Computed values

formula	space group	system	functional	remark	result
Cd4Hg2Se5Te	Cm	-	PET-MAD-S 1.6 (machine-learned potential)	-	V/N 30.1 Å3/atom
trigonal sodium thorium fluoride (Na2ThF6)	P-31m	-	r2SCAN+D3(BJ)-ATM+SOC	doubtful	mh* (harmonic average over directions) 8.441 m0
(110)-oriented orthorhombic La-Rh-Sn compound La2RhSn4 surface	Amm2	8.1 Å slab	DFT (r2SCAN)	-	vacuum work function 3.56 eV
CaCo4As2	-	(100) film, about 14 Å thick (on the ordered crystal's own axes), with Bi for the outermost As	DFT (r2SCAN)	-	density of states within about 0.2 eV of the Fermi energy 0.737 states/eV per atom; spin polarization around the Fermi energy -25.94 %; maximum spin magnetic moment on a single atom 1.760 μ_B
trigonal strontium lanthanum silver germanide (SrLaAg2Ge2)	P-3m1	neutral interstitial H atom (H_i), 24-atom supercell, elemental reference states	DFT (r2SCAN)	-	defect formation enthalpy ΔHf -0.30 eV
Ga2B4As3Sb3	P3m1	neutral Sb vacancy (site 3 of 3), 36-atom cell, from the pure elements	SevenNet-0 (machine-learned potential)	-	defect formation enthalpy ΔHf 1.29 eV
(11-20)-oriented hexagonal HfNbCS surface	P-6m2	8.3 Å slab	HISS	-	density of states within about 0.2 eV of the Fermi energy 0.179 states/eV per atom
β-Y2Si2O7	C2/m	Rh substituting for Si, 1 in 6	PBEsol+SOC	-	total magnetic moment per cell 0.995 μ_B; maximum spin magnetic moment on a single atom 0.539 μ_B; maximum absolute local orbital moment 0.115 μ_B
tetragonal ordered Ag3In0.5Al0.5	P4/mmm	Pt atom occupying an Ag lattice site (Pt_Ag) (next to 8 Ag, 2 Al and 2 In), substitution level 1/24	DFT (r2SCAN)	-	density of states within about 0.4 eV of the Fermi energy 0.308 states/eV per atom
rhombohedral Ti-Co-Pd compound Ti4Co3Pd	R-3m	neutral antisite Co on the Pd sublattice (Co_Pd), 32-atom supercell, elemental reference states	TM	doubtful: it includes the strain energy of another functional's geometry	defect formation enthalpy ΔHf -0.14 eV
rhombohedral rubidium potassium copper phosphide (Rb2KCu3P2)	R-3m	-	DFT (PBEsol)	-	bulk modulus K 27 GPa
tetragonal La2SbTe3	P4/nmm	-	r2SCAN-L	doubtful: it includes the strain energy of another functional's geometry	E_form -1.49 eV/atom
(100)-oriented double perovskite Sr2CuWO6 surface	-	8.0 Å slab	DFT (LDA)	doubtful	vacuum work function 5.28 eV
rhombohedral Cs-Rb-Cu-Bi compound Cs3Rb2CuBi2	R-3m	-	DFT (PBEsol)	doubtful	mean high-frequency relative permittivity 8.124; n∞ (orientational average) 2.850
Sr3Mg2In9	C2/m	Si substituting for In (8-fold site), 1 in 18	r2SCAN+rVV10	-	substitutional energy 1.05 eV
Ag2Cu3Al	-	(001) film, about 13 Å thick (on the ordered crystal's own axes)	WC	-	vacuum work function 4.82 eV
triclinic W-Co-Rh compound W6CoRh5	P1	-	hybrid DFT (HSE06)	-	theoretical band gap 0.00 eV
Ni3Sn-type Ni3In	-	Ta atom occupying an In lattice site (Ta_In), substitution level 1/6	HSE12	doubtful	total magnetic moment per cell 10.73 μ_B
tetragonal Nb-Ru-Ni compound NbRu2Ni	P4/mmm	Hf atom occupying a Nb lattice site (Hf_Nb), substitution level 1/8	PET-OMAD-S (machine-learned potential)	-	substitutional energy -0.46 eV
InAl2P3	Cc	-	r2SCAN+D3(BJ)	doubtful: it includes the strain energy of another functional's geometry	E_form -0.61 eV/atom
(11-20)-oriented rhombohedral ordered In0.2Ga0.2Al0.6Sb surface	R3m	6.6 Å slab	SCAN+rVV10	-	theoretical band gap 0.20 eV
orthorhombic Ti-Nb-Ru-Al compound Ti2NbRuAl4	Pmmm	neutral antisite Ti on the Al sublattice (Ti_Al) (next to 4 Al, 4 Nb and 4 Ti), supercell size: 32 atoms	DFT (PBEsol)	-	density of states within about 0.4 eV of the Fermi energy 0.675 states/eV per atom
tetragonal Cs2NbClI5	I4mm	-	MS0	doubtful: it includes the strain energy of another functional's geometry	E_form -1.24 eV/atom
MgZr4Rh5	P4/mmm	(101) surface, 12.7 Å film	SOGGA	doubtful: it includes the strain energy of another functional's geometry	E_surf 2.37 J m⁻²